Simulation summary

We ran r2SCAN+rVV10 on Ce3Pd3Bi4 [I-43d] and found that its m_spin(Ce) is 0.88 μB.
We ran r2SCAN+D3 on CeCo₃B₂ [P6/mmm] and found that its m_spin(Ce) is 0.52 μB and its m_spin(Co) is 0.70 μB.
We ran LAK on CeS [Fm-3m] and found that its m_spin(Ce) is 1.08 μB. Measurements on CeS (Fm-3m) find an ordered moment of 0.57 μB (cubic, for Ce, 4.2 K).
We ran MS2 on CeB6 [Pm-3m] and found that its m_spin(Ce) is 0.99 μB. Experiment gives it an ordered moment of 0.7 μB (CaB6 type, for Ce, 1.3 K).
We ran AM05 on CeSn3 [Pm-3m] and found that its m_spin(Ce) is 0.00 μB.
We ran BLYP on CeIr₂ [Fd-3m] and found that its m_spin(Ce) is 0.41 μB.
When tetragonal CeC₂ is calculated with r2SCAN0, the m_spin(Ce) is 0.96 μB. In experiments on it, the ordered moment is 1.74 μB (tetragonal, for Ce, 4.2 K).
We ran r²SCAN on CeOs4P12 [Im-3] and found that its m_spin(Ce) is 0.00 μB.
We ran PBE0 on CeMoO₄Cl [Pc] and found that its m_spin(Ce) is 0.95 μB and its m_spin(Mo) is 0.00 μB.
We ran B3LYP on CeB₄ [P4/mbm] and found that its m_spin(Ce) is 0.91 μB.
We ran revPBE on filled skutterudite CeFe₄P₁₂ and found that its m_spin(Ce) is 0.00 μB.
When CeRu₂Si₂ [I4/mmm] is calculated with SCAN, the m_spin(Ce) is 0.80 μB.
When Tl₂CeP₂S₇ [P2₁/c] is calculated with revPBE+D3 (remark: D3 may have made this false; it relaxed far from the starting structure), the m_spin(Ce) is 0.96 μB.
We ran r2SCAN+rVV10 on CeAl2 [Fd-3m] and found that its m_spin(Ce) is 0.92 μB. Experimentally, CeAl2 (Fd-3m) has an ordered moment of 0.53 μB (for Ce).
We ran BLYP on C15 CePt₂ and found that its m_spin(Ce) is 0.94 μB.
When Ce₇Ni₃ [P6₃mc] is calculated with RPBE, the m_spin(Ce) is 0.47 μB.